Calculated properties

surface Ni(CH2CHCH2)2 splitting into Ni(CH2CHCH2) and CH2CHCH2, all adsorbed, on Al/Ni-terminated NiAl(110) precovered with 6.4 CH3 per nm², cell cross-section 0.94 nm^2 / rev-vdW-DF2 (remark: the barrier may be far too high, as the path may not begin at the reactant's lowest pose; the layer rearranges into a higher form than its reference, and a lower one may exist) / Ni–C distance in the transition state, breaking bond 2.72 Å / magnitude of the TS imaginary frequency with the slab atoms held fixed 126 cm-1 / net Bader charge of the adsorbate at the transition state -0.90 e / zero-point energy contribution to the forward activation barrier -0.04 eV
reaction Ni(tmeda)(C2H4)Cl* → Ni(tmeda)Cl* + C2H4* on Al-terminated Ni2Al3(10-11), tmeda: tetramethylethylenediamine / rev-vdW-DF2 (remark: the saddle has no imaginary mode on a rigid slab) / Ni–C distance in the transition state, breaking bond 2.64 Å / net Bader charge of the adsorbate at the transition state -3.16 e / zero-point energy contribution to the forward activation barrier -0.01 eV